DFT results

- Al₃Zr [I4/mmm], Zrᵢ center, Strukturbericht D0_23: RPBE + defect scattering theory (remark: not checked against measurements; another form may be the real one) orientationally averaged specific residual resistivity (dilute limit) 18.0 μΩ cm per at.%
- CuAl2 [I4/mcm], S on Cu's site: PBEsol + defect scattering theory (remark: not checked against measurements) orientationally averaged specific residual resistivity (dilute limit) 10.2 μΩ cm per at.%
- TiSi₂ [Fddd], Co_Si center, a shortest, b intermediate, c longest: RPBE + defect scattering theory (remark: not checked against measurements; it's magnetic in only some functionals) orientationally averaged specific residual resistivity (dilute limit) 27.5 μΩ cm per at.%
- ZrSi₂ [Cmcm], Al_Si center, Si site, Wyckoff 4c, nearest neighbor Si, d_NN = 2.39 Å: LAK + defect scattering theory (remark: not checked against measurements) orientationally averaged specific residual resistivity (dilute limit) 3.67 μΩ cm per at.%
- Rh [Fm3̄m], Cᵢ center: LAK + defect scattering theory Δρ_0/c in the dilute limit 1.55 μΩ cm per at.%
- Al6Re [Cmcm], interstitial N: LAK + defect scattering theory (remark: not checked against measurements; only the initial slope, as a whole at.% may add far less) orientationally averaged specific residual resistivity (dilute limit) 45.9 μΩ cm per at.%
- MoSi₂ [I4/mmm], Ir_Si center: RPBE + defect scattering theory (remark: not checked against measurements; only the initial slope, as a whole at.% may add far less) orientationally averaged specific residual resistivity (dilute limit) 371 μΩ cm per at.%
- W [Im-3m], Ca on W's site: RPBE + defect scattering theory (remark: spin-orbit coupling would change it) Δρ_0/c in the dilute limit 6.73 μΩ cm per at.%